NiAl [Pm-3m], slip by [001] on (110), in-plane biaxial strain of −2% (negative = compressive)
functional: LDA on r²SCAN geometries
remark: not checked against measurements
unstable stacking-fault energy, also relaxed sideways: 784 mJ/m²

α-Al₂O₃ [R-3c], (Hᵢ–F_O) defect complex, charge-state-specific ground-state geometry
functional: HSE06
remark: the pair may not be bound; not checked against measurements
(+2/0) charge transition level above the VBM at -1.5% hydrostatic volume change: 4.921 eV
(+2/0) charge transition level above the VBM at +1.5% hydrostatic volume change: 4.959 eV
CTL (+2/0) from the valence band edge at -1% strain, [100] uniaxial loading, most favourable orientation: 4.923 eV
CTL (+2/0) from the valence band edge at +1% strain, [100] uniaxial loading, most favourable orientation: 4.881 eV